crystal, space group, case, method, remark, result, lab value
Ni2Pt2GeSi3, No. 6, +0.8% uniaxial strain along [010], GGA-PBE, -, a 5.427 Å; b 3.569 Å; cell length c 5.908 Å; density ρ 9.640 g cm⁻³; mean nearest-neighbour distance 2.379 Å; distance from silicon to the closest atom in its first coordination shell 2.355 Å, -
In2Au2O3S3, No. 5, -2% biaxial strain in the (100) plane, GGA-PBEsol, -, a 13.20 Å; b 3.959 Å; cell length c 8.184 Å; density ρ 7.413 g cm⁻³; mean nearest-neighbour distance 2.080 Å; distance from oxygen to the closest atom in its first coordination shell 2.058 Å, -
Pb3V2Ge4O14, No. 150, -, PBE+U, -, a 8.710 Å; cell length c 4.930 Å, -
Ge3Si3N8, Cc, +1% biaxial strain in the (010) plane, GGA-PBE, -, a 8.166 Å; b 13.84 Å; cell length c 5.876 Å; density ρ 4.143 g cm⁻³; mean nearest-neighbour distance 1.786 Å; distance from germanium to the closest atom in its first coordination shell 1.823 Å, -
Li2Mn5Si4O14, No. 1, -, PBE+U, -, a 5.550 Å; b 7.611 Å; cell length c 8.017 Å, -
Ca3NCl3, No. 221, at 0.5 GPa, GGA-PBEsol, -, a 5.305 Å; density ρ 2.675 g cm⁻³; mean nearest-neighbour distance 2.653 Å; distance from calcium to the closest atom in its first coordination shell 2.653 Å; longest Ca–neighbour distance in the first coordination sphere 2.653 Å; volumetric change -0.893 %, -
InGa2P2As, No. 156, -, r²SCAN, -, a 4.001 Å; cell length c 9.890 Å; density ρ 4.738 g cm⁻³; mean nearest-neighbour distance 2.427 Å; distance from gallium to the closest atom in its first coordination shell 2.366 Å; longest Ga–neighbour distance in the first coordination sphere 2.436 Å, -
In2Ga3P2As3, Imm2, -3% uniaxial strain along [001], GGA-PBEsol, -, a 4.085 Å; b 4.106 Å; cell length c 27.98 Å; density ρ 5.134 g cm⁻³; mean nearest-neighbour distance 2.443 Å; distance from gallium to the closest atom in its first coordination shell 2.393 Å, -
HfSn2S6, No. 12, at 1.5 GPa, PBE+D3(BJ), -, a 12.84 Å; b 3.619 Å; cell length c 8.535 Å; density ρ 5.228 g cm⁻³; mean nearest-neighbour distance 2.550 Å; distance from sulfur to the closest atom in its first coordination shell 2.535 Å, -
In3GaSe3S, No. 156, -1% biaxial strain in the (0001) plane, r²SCAN+D3(BJ), -, a 3.873 Å; cell length c 16.73 Å; density ρ 5.220 g cm⁻³; mean nearest-neighbour distance 2.559 Å; distance from indium to the closest atom in its first coordination shell 2.521 Å; longest In–neighbour distance in the first coordination sphere 2.784 Å, -
Sr2TiRuO6, No. 123, at 1.5 GPa, r²SCAN, -, a 3.912 Å; cell length c 7.847 Å; density ρ 5.810 g cm⁻³; mean nearest-neighbour distance 2.109 Å; distance from oxygen to the closest atom in its first coordination shell 1.935 Å; longest O–neighbour distance in the first coordination sphere 1.989 Å, -
C14 Laves phase TiFe2, -, +1.2% uniaxial strain along [0001], GGA-PBE, doubtful, a 4.749 Å; cell length c 7.846 Å; density ρ 6.915 g cm⁻³; mean nearest-neighbour distance 2.500 Å; distance from iron to the closest atom in its first coordination shell 2.342 Å; longest Fe–neighbour distance in the first coordination sphere 2.407 Å, "unstrained TiFe2 (C14, P63/mmc): a = 4.79, c = 7.81 Å"